one-shot HSE06 on r²SCAN+rVV10 orbitals and geometries gives a free-standing (001) film of 6 cation layers cut from polar orthorhombic (Pca21) ZrO2 (polar axis c, 1×2 cell, with 2 × (OH⁻ added on the positive face and H⁺ added on the negative face), doped with 2 Y for Zr and 1 O vacancy per 53 Å² cell, dopants in the outermost cation layer at the polarization's positive face) (remark: not checked against measurements; includes a lasting rearrangement of the host) a solution energy (taking up bixbyite Y2O3 and giving off monoclinic ZrO2) of -0.231 eV per Y.